Calculations on monoclinic HfO₂, space group P21/c (pinned to the (111) surface mesh of the polar phase at +2% biaxial strain, own lowest-energy film orientation) with DFT (PBEsol) (remark: not checked against measurements) yield an average clamped static dielectric constant of 19.3, a clamped static out-of-plane κ for a long axis about 55° and a 2-fold axis about 55° to the film normal, the normal lying in the obtuse angle of 20.1, an ε∞ (mean) of 5.11, a minimum principal value of the static relative permittivity tensor at fixed strain of 15.8, an intermediate principal component of the static permittivity tensor (clamped) of 20.6 and a largest principal low-frequency dielectric constant, clamped (fixed strain) of 21.5.